{"formula": "Mg2PBr", "sg": "R3m", "xc": "SevenNet-l3i5+D3(BJ) (machine-learned potential)", "elastic stiffness coefficient c44 [GPa]": 5.13}
{"formula": "Mg2Cl3Br", "sg": "P3m1", "xc": "DFT (LDA)", "mean atomic volume [Å³ per atom]": 21.8}
{"formula": "RhCu2", "sg": "P-3m1", "xc": "PET-OMAD-S (machine-learned potential)", "formation enthalpy [eV atom⁻¹]": 0.04}
{"formula": "BiI", "sg": "Fm-3m", "xc": "DFT (LDA)", "remark": "doubtful: it includes the strain energy of another functional's geometry", "total-energy difference E − E_C2/m [meV atom⁻¹]": 495.3}
{"formula": "RuCoNiSi6", "sg": "P3m1", "xc": "optB88-vdW", "remark": "doubtful: it includes the strain energy of another functional's geometry", "formation enthalpy [eV atom⁻¹]": -0.27}
{"formula": "LiBiCl4", "case": "sheet, +0.75% biaxial strain in its plane", "xc": "HSE06@PBE", "calculated bandgap [eV]": 3.79}
{"formula": "Li5Sb", "sg": "R32", "case": "+0.8% biaxial strain in the (0001) plane", "xc": "PET-MAD-S 1.6 (machine-learned potential)", "energy difference ΔE with respect to the unstrained lattice [meV atom⁻¹]": 0.336, "⟨σ_∥⟩ (tension positive) [GPa]": 0.368}
{"formula": "Rb3Na2Br5", "sg": "I4/mmm", "case": "on the lattice of K3Na2Br5", "xc": "PBE0", "calculated lowest direct bandgap [eV]": 5.922}